As measured, Ga0.5In0.5Sb (alloy, F-43m) has a band gap of 0.34 eV. InGaSb2 (P3m1) was studied in DFT-HSE06, where its computed minimum vertical band gap equals 0.154 eV.
Ta2Ge (I4/mcm) was studied in vdW-DF-C09, where its density of states N(E) averaged over approximately E_F ± 0.2 eV equals 0.609 states/eV per atom.
Within DFT-r2SCAN, Fr2CsK3Br6 (C2/m) is found to have an E_f of -2.06 eV/atom.
Within DFT-HSE06, EuSb2O4I (P4/mmm) is found to have an E_f of -1.72 eV/atom.
Within HISS, Nb5W2 (R-3m) is found to have a density of states N(E) averaged over approximately E_F ± 0.2 eV of 0.803 states/eV per atom.
Within DFT-r2SCAN, CdAsP (I2_12_12_1) is found to have a unit cell dimension a of 4.599 Å, a lattice constant b of 7.624 Å, a c of 8.172 Å, a mass per unit volume of 5.060 g/cc and a mean distance to the closest neighbouring atom of 2.426 Å.
Within DFT-PBEsol, Cr2WRh9 (P-3m1) is found to have a bulk modulus K of 285 GPa.
Within EAM (force field), Ti3Mg2 (R-3m) (-2.4% biaxial strain in the (0001) plane, other dimensions held) is found to have a strain energy of 19.40 meV/atom and an avg. in-plane stress (+ = tension) of -7.140 GPa.
Within DFT-PBEsol, Na2PoI6 (I4/m) (remark: without LO-TO splitting) is found to have a highest Γ-point phonon frequency of 149 cm^-1.
Within PET-OMat-S (machine-learned potential), Pd2Ge (I4/mmm) is found to have an E_f of -0.45 eV/atom.
Within DFT-PBEsol, TiMnSb (P4/nmm) is found to have a density of states N(E) averaged over approximately E_F ± 0.2 eV of 0.582 states/eV per atom.
Al2S2Te (I4_1md) (on the lattice of Ga2S2Te) was studied in PBE0, where its computed band-gap energy equals 4.25 eV.
Within DFT-PBEsol, Ru3Zn2Si (Cmmm) (on the lattice of Ru3Al2Si) (remark: without LO-TO splitting) is found to have a highest Γ-point phonon frequency of 390 cm^-1.
Al3PO7 (R3m) was studied in DFT (LDA), where its computed band-gap energy equals 5.51 eV.
Within PET-MAD-S 1.6 (machine-learned potential), CaCo2Si2 (I4/mmm) (-2.4% biaxial strain in the (001) plane) is found to have an atomic volume of 14.3 Å³ per atom.
Within DFT-r2SCAN, ScNi2In (Fm-3m) is found to have an E_f of -0.47 eV/atom.
Cd4Sn2SeTe5 (P3m1) was studied in rSCAN, where its density of states N(E) averaged over approximately E_F ± 0.4 eV equals 0.159 states/eV per atom.
Within SG4, Hf2ZrRh (P4/mmm) (-1.6% uniaxial strain along [110]) is found to have a density of states N(E) averaged over approximately E_F ± 0.2 eV of 0.895 states/eV per atom, a Fermi velocity averaged over the Fermi surface of 3.536 10⁵ m/s, a strain energy of 2.265 meV/atom and a σ (uniaxial, tension positive) of -2.236 GPa.
Within PET-OMAD-S (machine-learned potential), Pd2Al3Sn (Pn-3m) is found to have a Voigt–Reuss–Hill shear modulus of 39.44 GPa, a VRH Young's modulus of 105.1 GPa, a highest Γ-point phonon frequency of the simulation cell of 272.9 cm^-1, an energy of mixing ΔE_mix (reference states: PdAl2 and PdSn2, both in space group Fm-3m) of 8.885 meV/atom, a polycrystalline Poisson's ratio ν (Hill average) of 0.332 and a polycrystalline longitudinal sound velocity of 5.009 km/s.
Within GFN1-xTB (tight binding), Pd7Ag (Fm-3m) is found to have a lowest Γ-point phonon frequency excluding acoustic modes (imaginary reported as negative) of 90.59 cm^-1.
Ge2Te3Se (Cm) was studied in rVV10, where its E_f equals 0.01 eV/atom.
Cs2HgSe2 (I4/mmm) was studied in DFT (LDA) (remark: doubtful: it includes the strain energy of another functional's geometry), where its E_f equals -0.85 eV/atom.
Within DFT-PBEsol, V2Pt3Ir3 (P-6m2) is found to have an E_f of -0.44 eV/atom.
TiTa2Mn (P4/mmm) was studied in AM05, where its density of states N(E) averaged over approximately E_F ± 0.2 eV equals 1.034 states/eV per atom and its Fermi velocity averaged over the Fermi surface equals 3.777 10⁵ m/s.